First-principles data

revPBE+D3 gives the (11-20) surface of InAlAsSb (R3m) (4.3 Å film) an ionization potential (IP) of 4.95 eV.

optB88-vdW gives a neutral Nb-on-W antisite in NbWSe4 (P-6m2) (24-atom cell) (remark: doubtful) a N(E) within ~0.4 eV of EF of 0.538 states/eV per atom.

BLYP predicts that a neutral Zr-on-Hf antisite in HfZrO4 (I41/a) (24-atom cell) has a calculated width of the largest electronic gap close to EF of 4.134 eV and a calculated E_LUMO − E_HOMO of 4.134 eV.

PBE+D3(BJ) predicts that monoclinic InSe has an average layer spacing d_avg of 4.203 Å.

r²SCAN gives neutral H in an interstitial position in MgSe2Zn (R-3m, no. 166) (28-site supercell) a largest displacement magnitude among host-lattice atoms of 0.378 Å.

LDA gives the (100) surface of monoclinic CoGe (C2/m) (16.9 Å film) a surface energy γ of 2.17 J/m2.

MACE-MPA-0 (machine-learned potential) predicts that Mg6O8SnZn (C2/m, no. 12) has a shear modulus (VRH average) of 65.56 GPa, a Hill-averaged Young's modulus of 169.9 GPa and a Poisson's ratio νH in the Hill approximation of 0.296.

GGA-PBE gives P substituting for O (site 1 of 3) in thortveitite-type Cd2O7V2 (1 out of 21) a total spin magnetic moment of the cell of 1 μB and a maximum spin magnetic moment on a single atom of 0.334 μB.